Computed values

* WC (P-6m2, hexagonal), antimony hopping between interstitial positions: PBEsol on r2SCAN geometries (remark: not checked against measurements) barrier to migration parallel to the (001) plane 4.36 eV, upper bound on the migration barrier for three-dimensional diffusion 6.18 eV, formation energy of the highest transition state for Sb migration, referenced to bulk Sb 17.15 eV
* Ti₅Si₃ (P6₃/mcm, hexagonal), iridium hopping between interstitial positions: optB86b-vdW on r2SCAN geometries (remark: not checked against measurements; a structure wasn't relaxed in its final electronic state) activation energy for migration in the [001] direction 0.38 eV, activation energy for migration in three dimensions 2.58 eV, formation energy of the highest transition state for Ir migration, referenced to bulk Ir 0.85 eV
* GaAs, calcium hopping between interstitial positions, path: the lowest for long-range travel, charge +2: r²SCAN migration barrier 1.49 eV
* W (Pm-3n, cubic), silicon diffusing by the vacancy mechanism, W-site substitutional–vacancy pair, vacancy also on the W site: PBEsol on r2SCAN geometries (remark: not checked against measurements) barrier to migration parallel to the (001) plane 2.57 eV, upper bound on the migration barrier for three-dimensional diffusion 2.73 eV, energy of the highest solute–vacancy exchange transition state above the lowest-energy solute–vacancy pair 1.53 eV, solute–vacancy binding enthalpy at 0 K (positive when the pair is bound) 0.24 eV
* V₂N (P-31m, trigonal), manganese diffusing by the vacancy mechanism, V-site substitutional–vacancy pair, vacancy also on the V site: optB86b-vdW on r2SCAN geometries (remark: not checked against measurements; activation energies built on it missed their lab check) barrier to migration parallel to the (001) plane 2.28 eV, upper bound on the migration barrier for three-dimensional diffusion 2.58 eV, energy of the highest solute–vacancy exchange transition state above the lowest-energy solute–vacancy pair 2.05 eV
* RuTi (Pm-3m, cubic), rhodium diffusing by the vacancy mechanism, Ru-site substitutional–vacancy pair, vacancy also on the Ru site: optB86b-vdW on r2SCAN geometries (remark: not checked against measurements; an upper bound; activation energies built on it missed their lab check) activation energy for migration in three dimensions 4.05 eV, energy of the highest solute–vacancy exchange transition state above the lowest-energy solute–vacancy pair 3.86 eV
* NbC (Fm-3m), Cr migration by the interstitial mechanism: r²SCAN (remark: not checked against measurements) activation energy for migration in three dimensions 1.34 eV, formation energy of the highest transition state for Cr migration, referenced to bulk Cr 7.31 eV
* HfB₂ (P6/mmm, hexagonal), rhenium diffusing by the vacancy mechanism, Hf-site substitutional–vacancy pair, vacancy also on the Hf site: r²SCAN (remark: not checked against measurements; activation energies built on it missed their lab check) barrier to migration parallel to the (001) plane 6.01 eV, upper bound on the migration barrier for three-dimensional diffusion 9.11 eV, energy of the highest solute–vacancy exchange transition state above the lowest-energy solute–vacancy pair 5.87 eV
* Ti2AlN (P63/mmc), Cr migration by the vacancy mechanism, on Al's site, paired with a vacancy of Al: RPBE on r2SCAN geometries (remark: not checked against measurements; activation energies built on it missed their lab check) barrier to migration parallel to the (001) plane 0.78 eV, energy of the highest solute–vacancy exchange transition state above the lowest-energy solute–vacancy pair 0.67 eV
* Mo₂C (Pbcn, orthorhombic), germanium diffusing by the vacancy mechanism, Mo-site substitution plus Mo vacancy, a < c < b cell convention: PBEsol on r2SCAN geometries (remark: not checked against measurements; activation energies built on it missed their lab check) activation energy for migration in the [001] direction 3.46 eV, upper bound on E_m for in-plane migration in (010) 3.51 eV, upper bound on the migration barrier for three-dimensional diffusion 3.59 eV, energy of the highest solute–vacancy exchange transition state above the lowest-energy solute–vacancy pair 3.51 eV
* zincblende BN, helium hopping between interstitial positions, path: the lowest for long-range travel, charge 0: r²SCAN (remark: not checked against measurements) migration barrier 2.39 eV, migration volume ΔV_m = ∂E_m/∂P 1.6 Å^3, biaxial strain sensitivity of the activation energy for migration, (001) plane, tension positive -60 meV/%, minimum strain derivative of the migration barrier over orientations, uniaxial stress along [110] (tensile strain positive) -101 meV/%, max. dE_m/dε over orientations (uniaxial stress ∥ [110], tensile ε > 0) 41 meV/%
* RhAl (Pm-3m, cubic), zirconium diffusing by the vacancy mechanism, Al-site substitutional–vacancy pair, vacancy also on the Al site: r²SCAN (remark: not checked against measurements; activation energies built on it missed their lab check) activation energy for migration in three dimensions 2.40 eV, energy of the highest solute–vacancy exchange transition state above the lowest-energy solute–vacancy pair 2.40 eV